Computed values

Task: estimate the LDA result for a (111) superlattice of perovskite SrZrO3 and BaZrO3 (3 and 1 cation planes in turn, stress-free) (remark: not checked against measurements).
Answer: excess energy over a mechanical mixture of 0.75 perovskite SrZrO3 and 0.25 perovskite BaZrO3 39.6 meV per formula unit